First-principles data

formula & symmetry & theory & result \\
\hline
Ni$_{2}$Y$_{2}$SiC & #71 & r²SCAN & per-atom electron population of the occupied C(2p) states 3.5; C 2p-band center vs. E$_{F}$ (occupied states) -3.68 eV \\
orthorhombic BaYZn3CoO7 & #36 & r2SCAN+U & magnetic moment per atom 0.00 μ_B/atom \\
PdNi$_{3}$TiHf$_{2}$As$_{4}$ & #6 & r²SCAN & orbital-resolved DOS at E$_{F}$ for Hf 5d (eV⁻¹ per Hf atom) 0.13; orbital-resolved DOS at E$_{F}$ for Ti 3d (eV⁻¹ per Ti atom) 0.27; orbital-resolved DOS at E$_{F}$ for Ni 3d (eV⁻¹ per Ni atom) 0.13; orbital-resolved DOS at E$_{F}$ for Pd 4d (eV⁻¹ per Pd atom) 0.048; orbital-resolved DOS at E$_{F}$ for As 4s (eV⁻¹ per As atom) 0.004; orbital-resolved DOS at E$_{F}$ for As 4p (eV⁻¹ per As atom) 0.054 \\
lithium peroxide (Li$_{2}$O$_{2}$) & #71 & r²SCAN & average Bader charge of Li 0.90 e; average Bader charge of O -0.90 e \\